We ran LDA on Cu2Ga2Se2TeS (C2) and found that its energy of formation is -0.45 eV/atom.
We ran OFR2 on rhombohedral Sc3C2 (R-3m, No. 166) and found that its energy of formation is -0.61 eV/atom.
We ran r2SCAN+rVV10 on triclinic YSc5WO12 (P1, No. 1) and found that its energy of formation is -3.63 eV/atom.
We ran LAK on Mg2ZnSeTe2 (I-4m2) and found that its energy of formation is -0.98 eV/atom.
We ran GGA-PBEsol on trigonal TaNbVN3 (P3, No. 143) and found that its energy of formation is -1.23 eV/atom.
We ran r2SCAN+D3(BJ) on monoclinic MgCdZnSe3 (Cm, No. 8) and found that its energy of formation is -1.00 eV/atom.
When rhombohedral Ga2Al5P4Sb3 (R3m, No. 160) is calculated with PET-MAD-S 1.6 (machine-learned potential), the energy of formation is -0.41 eV/atom.
We ran GGA-PBEsol on GaAl3P2Sb2 (P-4m2) and found that its energy of formation is -0.28 eV/atom.